First-principles data

compound  space group  system  functional  calculated direct band gap [eV]
ordered Mg₀.₅Hg₀.₅S  R3m, No. 160  -1.5% biaxial strain in the (0001) plane  r2SCAN  1.165